Computed values

According to PBEsol+SOC, PdRuF6 (space group R-3) (remark: doubtful: a missing or small moment may come from starting with too little spin, or none) has a magnetic moment per atom of 0.19 μB per atom. According to OFR2, Ti2CuHg (space group P4/mmm, tetragonal) has an atomic volume of 15.9 Å³/atom. At the HSE level, WMoSi2 (space group P2_1/m, monoclinic) shows a calculated bandgap energy of 0.00 eV. According to r²SCAN, MgZnPtO4 (space group Imma, orthorhombic) has an atomic volume of 11.0 Å³/atom.